(110) Ag₂CuTaTe₄ surface (space group #111) / r²SCAN / γ_surf: 0.41 J m⁻²
CaZrSb₂ (space group #227) / r²SCAN / average volume per atom: 28.3 Å³ per atom